Simulation summary

WC run on monoclinic Nb-W-Mo compound Nb2WMo6 (C2/m), (100) facet, 12.1 Å thin film (remark: doubtful: it includes the strain energy of another functional's geometry) finished: surface energy = 3.41 J/m2
GGA-PBEsol run on Ba2In3Bi2 (C2/m), (100) surface, 11.5 Å film finished: surface energy = 0.46 J/m2
MACE-MPA-0 (machine-learned potential) run on monoclinic Ta-Pt compound Ta5Pt (C2/m), (100) facet, 14.4 Å thin film finished: surface energy = 2.83 J/m2
r²SCAN run on cubic Mn-Rh-Ni-Ga compound MnRhNiGa (F-43m), (110) facet, 8.3 Å thin film finished: surface energy = 1.83 J/m2
LDA run on Ba2Cu3O5 (Cmmm), (100) surface, 7.9 Å film (remark: doubtful: it includes the strain energy of another functional's geometry) finished: surface energy = 1.03 J/m2
BLYP+D3(BJ) run on tetragonal magnesium mercury selenide Mg3Hg2Se5 (I-4m2), (100) facet, 4.3 Å thin film (remark: doubtful: it includes the strain energy of another functional's geometry) finished: surface energy = 0.60 J/m2
PET-MAD-S 1.6 (machine-learned potential) run on PtSn4-type IrSn4, (010) facet, 23.0 Å thin film finished: surface energy = 0.65 J/m2
MS0 run on hexagonal francium zinc arsenide FrZnAs (P-6m2), (11-20) facet, 10.6 Å thin film (remark: doubtful: it includes the strain energy of another functional's geometry) finished: surface energy = 0.26 J/m2
GGA-PBEsol run on monoclinic beryllium phosphide BeP2 (P21/c), (001) facet, 3.4 Å thin film finished: surface energy = 0.92 J/m2
GGA-PBEsol run on trigonal Hg2Zn2SeTe3 (P3m1), (11-20) facet, 4.4 Å thin film finished: surface energy = 0.18 J/m2
N12 run on tetragonal Ti-Rh compound TiRh8 (I4/mmm), (110) facet, 11.4 Å thin film (remark: doubtful: it includes the strain energy of another functional's geometry) finished: surface energy = 2.39 J/m2
GGA-PBEsol run on hexagonal Sc-Pd-Zn compound Sc3Pd2Zn3 (P-62m), (10-10) facet, 6.0 Å thin film finished: surface energy = 1.63 J/m2